Rh2PtGe4 [C2/m] was studied in r²SCAN, where its mean Bader basin volume (Rh) equals 16.8 Å³, its mean Bader basin volume (Pt) equals 20.1 Å³ and its mean Bader basin volume (Ge) equals 15.3 Å³.
Within r2SCAN+rVV10, C10H18BrNO4S [P21] is found to have a distance to the next valence band of 0.00 eV.
Within HSE, CaLa2RuO6 [P21/c] is found to have a calculated least direct gap of 1.99 eV.
Within r2SCAN+U, Cs2Co3ScF12 [P-1] is found to have a volume of 16.1 Å³/atom.
Ru2ZrSi [Cmcm] was studied in r²SCAN, where its states at the Fermi level equals 0.55 per eV per atom.
Within r2SCAN+rVV10, Rb2BrCl4 [P21/m] is found to have a nearest neighbours (Br–Cl) of 2.39 Å, a nearest neighbours (Cl–Cl) of 2.69 Å and a nearest neighbours (Rb–Cl) of 3.26 Å.
BaRh2AsP [Cmcm] was studied in r²SCAN, where its mean Bader charge (Ba) equals 1.30 e, its mean Bader charge (Rh) equals -0.22 e, its mean Bader charge (As) equals -0.52 e and its mean Bader charge (P) equals -0.35 e.
C7H7N3OS [P-1] was studied in r2SCAN+rVV10, where its electrons per atom (filled shells, C 2p) equals 2.6, its band centre from the valence band top (filled shells, C 2p) equals -5.12 eV, its electrons per atom (filled shells, H 1s) equals 0.6, its band centre from the valence band top (filled shells, H 1s) equals -5.04 eV, its electrons per atom (filled shells, O 2p) equals 4.7 and its band centre from the valence band top (filled shells, O 2p) equals -3.02 eV.
KRh2As2 [I4/mmm] was studied in r²SCAN, where its field gradient Vzz (K) equals -1.26 ×10²¹ V/m², its field gradient's asymmetry (K) equals 0.00, its quadrupole coupling size (K) equals 1.84 MHz, its highest NQR line (K) equals 0.922 MHz, its field gradient Vzz (Rh) equals 2.03 ×10²¹ V/m² and its field gradient's asymmetry (Rh) equals 0.00.
Mg2Zn [P6222] was studied in r²SCAN, where its width of hyperbolic range equals 0.00 eV and its mean interband ε2 from 800 to 2500 nm equals 75.
Within HSE, Y3Ti3O8Se2 [P21/m] is found to have a calculated band gap of 1.61 eV.
Au4GaBi2Sb [P2/m] was studied in r²SCAN, where its states at the Fermi level per eV per atom of its element (Sb 5p) equals 0.61.